DFT results

formula & space group & system & method & remark & calculated widest gap near the Fermi level [eV] \\
\hline
Rb3SbF6 & R3 & substitutional Sn impurity at the Sb site, on 1 of 4 sublattice sites & RS-DDH & doubtful & 3.673 \\